Q: What does rev-vdW-DF2 give for an ordered monolayer of the thiol C11H25NS (R-SH → RS* + H*, R = 11-aminoundecyl, H* on a surface anion) on adsorbate-free rutile-type SnO2(110) (4.66 molecules per nm², 2 per cell) (remark: this kind of calculation missed its lab check; sensitive to the slab's thickness; such tilts were far too large)?
A: The avg. tail tilt vs. surface normal is 30.5 degrees.

Task: estimate the rev-vdW-DF2 result for an ordered monolayer of the thiol C18H38S (R-SH → RS* + H*, R = octadecyl, H* on a surface anion) on bare MgO(100) surface (3.25 molecules per nm², 2 per cell) (remark: this kind of calculation missed its lab check; such tilts were far too large; protons moved, so the layer isn't quite the equation's product).
Answer: avg. tail tilt vs. surface normal 56.5 degrees